Calculations on a (100)-oriented surface of SrRh2Bi2 (P4/nmm, No. 129) with r2SCAN+rVV10 yield a work function φ of 3.79 eV. With r2SCAN+rVV10, we obtain for full-Heusler Fe2TiSi a shear elastic modulus of 175 GPa and a Young's modulus of elasticity of 428 GPa. Calculations on LiWSbO6 (P-421m, No. 113) with r2SCAN yield a stabilisation energy of the self-trapped hole relative to the delocalised hole of 0.37 eV and a hole polaron level depth (ε_pol − E_VBM) of 1.47 eV. Calculations on a neutral vacancy on the Se sublattice (VSe) in HgInAsSe (R3m, No. 160) with r2SCAN+rVV10 yield a vacancy-induced Δμ_tot of 0.00 μB.